Computed values

rock-salt lead(II) selenide, (110) slab, 6.5-Å-thick slab
functional: DFT (PBEsol)
mean nearest-neighbour distance: 2.970 angstrom
vertical distance between the film's topmost and bottommost nuclei: 4.125 angstrom
shortest interatomic contact: 2.956 angstrom

In₂Ga₃As₅ [P1, triclinic], In_{As}⁰ (site 1 of 5), 30-atom supercell
functional: DFT (PBEsol)
remark: doubtful
total spin magnetic moment of the cell: 0.444 μ_B
max. atomic spin moment ms: 0.068 μ_B

monoclinic zirconium oxide, (001) slab, 10.6-Å-thick slab
functional: HSE06@PBE
ionisation energy: 8.37 eV

LiB₄Ge [Pmmm, orthorhombic], V_{B}⁰ (site 2 of 2), 24-atom supercell
functional: DFT (PBE)
average outward movement of the atoms coordinating the defect site: 0.242 angstrom
maximum host-atom displacement Δr_max: 0.264 angstrom

Zr₂SnGeSi₂N₈ [Pm, monoclinic]
functional: DFT (PBE)
electron band mass: 0.53 mₑ

carbon (C) [Fd3̄m, cubic], (111) slab, 14.4 Å slab, dangling bonds saturated with H
functional: DFT (r2SCAN)
remark: doubtful: it includes the strain energy of another functional's geometry
E_surf with the bulk solid and H₂ molecules as reference states: -0.950 J m-2

Bi₃As₅ [R3m, rhombohedral]
functional: PBEsol+D3(BJ)
N(E) within ~0.4 eV of EF: 0.214 states/eV per atom

Hf₃ZrN₄ [Cm, monoclinic], V_{Hf}⁰ (site 1 of 2), 40-atom host supercell, chemical potentials taken from the elemental phases
functional: PET-OMat-S (machine-learned potential)
formation enthalpy: 3.53 eV

PtS2 [P-3m1], sheet, 3 layers
functional: HSE03
calculated minimum direct band gap: 1.599 eV

yttrium platinum bismuth (YPtBi) [F4̄3m, cubic], Sb_{Bi}, on 1 of 8 sublattice sites
functional: MACE-MPA-0 (machine-learned potential)
substitution energy: -0.53 eV

rock-salt barium monotelluride [Fm3̄m, cubic], (110) slab, 12.5-Å-thick slab
functional: DFT (PBE)
ionisation energy: 3.85 eV
lab value: BaTe (cubic, Fm-3m): ionisation energy 4.8 eV (298 K, photoelectric threshold)

Mo₄S₄SeTe₃ [P3m1, trigonal], Sb_{Te} (site 3 of 3), on 1 of 9 sublattice sites
functional: rev-vdW-DF2
calculated HOMO-LUMO energy gap ΔEHL: 0.000 eV